Calculated properties

RbBe2VF8 (R-3) by r2SCAN+U -> calculated bandgap 1.96 eV
monoclinic EuTiV₂O₈ (C2) by DFT-HSE06 -> calculated bandgap 0.31 eV
trigonal HfAl₄C₄ (P3̄m1) by DFT-HSE06 -> calculated bandgap 0.00 eV
tetragonal CuInAl (P4/nmm) by DFT-r2SCAN -> calculated bandgap 0.00 eV
monoclinic MgZr₂S₄ (P2/m) by DFT-HSE06 -> calculated bandgap 0.00 eV
rhombohedral PuHBrCl (R3m) by DFT-HSE06 -> calculated bandgap 3.20 eV
monoclinic FeNi₆Pd₂ (C2/m) by DFT-r2SCAN -> calculated bandgap 0.00 eV
Cs2KAgF6 (Fm-3m) by DFT-HSE06 -> calculated bandgap 3.09 eV